First-principles data

Formula, System, Functional, Remark, Initial-state O 1s core-level binding energy shift relative to the O average in the defect-free film [eV], "Initial-state contribution to the O 1s binding energy shift, referenced to the same atom with no defect present [eV]"
non-crystalline InGaZnO4 formed by cooling at 3 kelvin per picosecond, "O atom (bonded to 1 In and 2 Ga; 3.72 Å from the defect) at interstitial H (charge -1; as a hydroxyl; nearest metals In at 2.5 Å, Zn at 2.6 Å, In at 2.6 Å, Ga at 2.8 Å and Zn at 2.8 Å)", r2SCAN meta-GGA, "not checked against measurements; a learned potential made the glass; it may ionize in a larger cell; metals trap two of the electrons, and in HSE06 such forms are almost never as stable as charge +1; without the cell's charged background, about 0.2 eV higher per unit of positive charge; with the core hole its sign may differ", 0.29, 0.24